Computed values

* aqueous [ReO3Cl(H2O)2], distorted octahedral, singlet: ωB97M-V/SMD//B3LYP-D4 with no outer waters Re–Cl Wiberg bond index 0.50, lowest Wiberg bond index (WBI) among the rhenium–oxo bonds 1.50, largest Re=O Wiberg bond index 1.60, Wiberg bond index for Re–O(aqua) 0.22